Calculated properties

ZnO (space group #186), wurtzite, uniaxial strain perpendicular to the (11-20) plane, in-plane lattice parameters fixed by r2SCAN (remark: past the first instability in r2SCAN) -> in-plane normal stress along [0001] at maximum stress (tension positive) 12.1 GPa, in-plane normal stress perpendicular to [0001] at maximum stress (tension positive) 13.5 GPa, shortest interatomic distance d(Zn–O) at the highest stress for pairs that were neighbours before straining 2 Å, maximum Zn–O bond length at peak stress (bonds as defined in the unstrained crystal) 2.28 Å